DFT results

Calculations on the etch step (*O)2(*S)SiF + H(g) → (*O)(*S)SiF• + *OH (H• breaking the Si-O back bond, from the O side; S in place of one of the site's O neighbours) on silanol-terminated alpha-cristobalite SiO2 (101) surface, 4.9 OH nm⁻², all single silanols (cell area 1.63 nm²) with ωB97M-V//r²SCAN+rVV10 (remark: r2SCAN+rVV10 missed its lab check on barriers; a lower path may exist; semilocal DFT tends to lower or remove radicals' barriers) yield an intrinsic activation energy (relative to the adsorbed reactant) of 1.74 eV, an ETS relative to the separated reactants of 1.77 eV, a reverse barrier of 0.89 eV and a highest overall barrier between any state and a later state on the energy profile of 1.77 eV.
With r²SCAN+rVV10, we obtain for the reaction Al(CH3)3(g) → Al(CH3)2* + CH3* (dissociative adsorption) at the two atoms of one dimer (bare Si and bare Si) on otherwise H-passivated Si(001)-(2 × 1) surface (simulation cell of area 2.36 nm²) (remark: this method missed its lab check on barriers; no saddle was found; the barrier from the intact adsorbed state is unknown) an activation barrier (from the start of the path) of 0.00 eV.